Within HISS, Hf (Im-3m) is found to have a density of states within about 0.4 eV of the Fermi level of 1.565 states/eV per atom. Within r2SCAN, monoclinic Mg3In2Ga3 (C2/m) is found to have a density of states within about 0.4 eV of the Fermi level of 0.358 states/eV per atom. Within r2SCAN+SOC, Sb replacing Nb in A15 Nb3Au (doped with 4.17% antimony) is found to have a density of states within about 0.4 eV of the Fermi level of 1.024 states/eV per atom. Within WC, trigonal Nb2CN (P3m1) is found to have a density of states within about 0.4 eV of the Fermi level of 0.378 states/eV per atom. Hg replacing Zn in tetragonal YHfZn2 (P4/mmm) (1 out of 16) was studied in HSE06, where its density of states within about 0.4 eV of the Fermi level equals 0.475 states/eV per atom. N replacing O (next to 4 Eu) in europium stannate pyrochlore (1 out of 28) was studied in r2SCAN, where its density of states within about 0.4 eV of the Fermi level equals 0.234 states/eV per atom, its spin polarisation near the Fermi level equals 99.40 %, its net spin moment of the cell equals 47 μB and its largest spin moment on one atom equals 5.907 μB. Ga replacing Cu (site 3 of 3) in tetragonal AgCu3Zn4 (P4/mmm) (1 out of 12) was studied in r2SCAN, where its density of states within about 0.4 eV of the Fermi level equals 0.244 states/eV per atom. Within HSE06, Si replacing Al (8-fold site) in tetragonal ScCu4ZnAl2 (P4/mmm) (1 out of 8) is found to have a density of states within about 0.4 eV of the Fermi level of 0.271 states/eV per atom. A neutral Au-on-Ga antisite (site 2 of 3) in Ca4AuGa3 (Pmm2) (32-atom cell) was studied in HISS, where its density of states within about 0.4 eV of the Fermi level equals 0.531 states/eV per atom. Within r2SCAN+SOC, a neutral Sn-on-Ag antisite defect in tetragonal MgAg2Sn (P4/mmm) (32-atom supercell) is found to have a density of states within about 0.4 eV of the Fermi level of 0.305 states/eV per atom. Within r2SCAN, a neutral Ga self-interstitial in rhombohedral Ga5N4P (R3m) (30-atom supercell) is found to have a density of states within about 0.4 eV of the Fermi level of 0.100 states/eV per atom. Br replacing S (6-fold site) in hexagonal Nb3S4 (P6_3/m) (doped with 6.25% bromine) was studied in WC, where its density of states within about 0.4 eV of the Fermi level equals 0.429 states/eV per atom. A neutral Ag vacancy (site 3 of 3) in monoclinic Mg6Ag5Sn (C2/m) (24-atom supercell) was studied in LDA, where its density of states within about 0.4 eV of the Fermi level equals 0.294 states/eV per atom. Within HSE06, a neutral H interstitial in Ge2Si5C (Amm2) (32-atom cell) is found to have a density of states within about 0.4 eV of the Fermi level of 0.123 states/eV per atom. Zn replacing Ni in tetragonal Ti4NiCu (P4/mmm) (1 out of 4) was studied in HISS, where its density of states within about 0.4 eV of the Fermi level equals 0.457 states/eV per atom. Within r2SCAN, a neutral Ga-on-Y antisite defect in tetragonal YRh4NiGa2 (P4/mmm) (32-atom supercell) is found to have a density of states within about 0.4 eV of the Fermi level of 0.453 states/eV per atom, a spin polarisation near the Fermi level of -41.08 %, a net spin moment of the cell of 6.924 μB and a largest spin moment on one atom of 1.095 μB. A neutral Zr vacancy in trigonal Zr2Pt3Se10 (P-3m1) (45-atom supercell) was studied in r2SCAN, where its density of states within about 0.4 eV of the Fermi level equals 0.297 states/eV per atom. Ta4Mo3 (P6/mmm) was studied in HSE12s+SOC, where its density of states within about 0.4 eV of the Fermi level equals 0.662 states/eV per atom. Within PBEsol, a neutral Y-on-Pd antisite (site 1 of 3) in Y2Pd4Ga3Ge (P-4m2) (30-atom cell) is found to have a density of states within about 0.4 eV of the Fermi level of 0.488 states/eV per atom. Ge replacing Sb in tetragonal YGa2Sb (P4/mmm) (1 out of 8) was studied in PBEsol, where its density of states within about 0.4 eV of the Fermi level equals 0.385 states/eV per atom. Fe replacing Co (next to 8 Co and 4 Nb) in tetragonal TaNbCo5Ni (P4/mmm) (1 out of 20) was studied in r2SCAN, where its density of states within about 0.4 eV of the Fermi level equals 0.504 states/eV per atom, its spin polarisation near the Fermi level equals -65.46 %, its net spin moment of the cell equals 11.51 μB and its largest spin moment on one atom equals 2.251 μB. cubic KLaTa2O6 (Fm-3m) was studied in mBEEF, where its density of states within about 0.4 eV of the Fermi level equals 0.290 states/eV per atom. Within mBEEF, a neutral Ca-on-La antisite defect in tetragonal CaLa6Te8 (I4/mmm) (30-atom supercell) (remark: doubtful) is found to have a density of states within about 0.4 eV of the Fermi level of 0.515 states/eV per atom. Within r2SCAN, orthorhombic LuTi7Co8 (Cmmm) (middle dopant–dopant configuration) is found to have a density of states within about 0.4 eV of the Fermi level of 0.562 states/eV per atom, a spin polarisation near the Fermi level of 58.36 %, a net spin moment of the cell of 13.1 μB, a largest spin moment on one atom of 1.430 μB and an interaction energy of the pair (negative for attraction) of -0.066 eV.